compound & space group & case & theory & result \\
\hline
CeLuK2F8 & P4/mmm & - & HSE06 & largest spin moment on one atom 0.974 μB \\
orthorhombic NaNbS$_3$ & Amm2, #38 & - & PBEsol & calculated band gap 0.00 eV \\
rhombohedral Hg$_5$Se$_4$Te & R3m, #160 & -1.5% biaxial strain in the (0001) plane & PBEsol & volume 29.6 Å³ per atom \\
tetragonal MnCo$_7$ & P4/mmm, #123 & - & HSE06 & calculated band gap 0.00 eV \\